Simulation summary

tetragonal tungsten thiotetrabromide in I4, No. 79 / G0W0 from r²SCAN / smallest direct energy gap from single-shot GW with r²SCAN orbitals and eigenvalues: 2.83 eV / direct QP gap minus fundamental QP gap (G_0W_0 from r2SCAN): 0.11 eV
wurtzite magnesium telluride, start: r²SCAN / G0W0 from r²SCAN / smallest direct energy gap from single-shot GW with r²SCAN orbitals and eigenvalues: 4.14 eV / direct QP gap minus fundamental QP gap (G_0W_0 from r2SCAN): 0.00 eV [experimental value: band gap 3.49 eV (β, wurtzite, direct)]
La2GeI2 in R-3m / G0W0 from r²SCAN / smallest direct energy gap from single-shot GW with r²SCAN orbitals and eigenvalues: 0.85 eV / direct QP gap minus fundamental QP gap (G_0W_0 from r2SCAN): 0.05 eV
tetragonal lithium difluorophosphate in P4_2mc, No. 105, start: r²SCAN / G0W0 from r²SCAN / smallest direct energy gap from single-shot GW with r²SCAN orbitals and eigenvalues: 10.93 eV / direct QP gap minus fundamental QP gap (G_0W_0 from r2SCAN): 0.00 eV
(HCl)(AsCl4)(Cl2)Cl in P-1, start: r²SCAN / G0W0 from r²SCAN / smallest direct energy gap from single-shot GW with r²SCAN orbitals and eigenvalues: 3.57 eV / direct QP gap minus fundamental QP gap (G_0W_0 from r2SCAN): 0.04 eV
monoclinic YHfNbO6 in Pc, No. 7, start: r²SCAN / G0W0 from r²SCAN / smallest direct energy gap from single-shot GW with r²SCAN orbitals and eigenvalues: 5.46 eV / direct QP gap minus fundamental QP gap (G_0W_0 from r2SCAN): 0.04 eV
ZrBrCl in P21/m, start: r²SCAN / G0W0 from r²SCAN / smallest direct energy gap from single-shot GW with r²SCAN orbitals and eigenvalues: 0.95 eV / direct QP gap minus fundamental QP gap (G_0W_0 from r2SCAN): 0.02 eV
triclinic PdSe2Br6 in P-1, No. 2, start: r²SCAN / G0W0 from r²SCAN / smallest direct energy gap from single-shot GW with r²SCAN orbitals and eigenvalues: 2.50 eV / direct QP gap minus fundamental QP gap (G_0W_0 from r2SCAN): 0.06 eV